Computed values

r²SCAN+rVV10 predicts that the reaction O-H* + Ti(C5Me5)(OMe)3 → O-Ti(OMe)3* + C5Me5H (first ligand exchange) on (101) face of α-cristobalite (SiO2) bearing 4.9 single silanols (≡Si–OH) per square nanometre (1.63 nm² surface cell) has a length of the new Ti-O bond in the product of 1.83 Å.